First-principles data

PET-OMAD-S (machine-learned potential) gives α-elemental tin(311) (H-terminated 9.9 Å slab) a surface formation energy with respect to the bulk and H2 molecules of 0.594 J m⁻². DFT-PBEsol predicts that neutral antisite Sc on the Co sublattice (Sc_Co) in ScCo4Al8 (I4/mmm, #139) (26-atom supercell) (remark: doubtful: it relaxed to a cell whose proportions differ from the given one's by over 8%) has a DOS near EF (about ±0.4 eV) of 0.563 states/eV per atom. DFT-PBEsol predicts that Sc2Co3Ga (P63/mmc, #194) (remark: doubtful: it relaxed to a cell whose proportions differ from the given one's by over 8%) has a heat of formation of -0.48 eV per atom. DFT (LDA) gives In2GaP2As (Cm, #8) (remark: doubtful: the gap is so narrow that the bands may be inverted) a CBM effective mass of 0.03 m_e.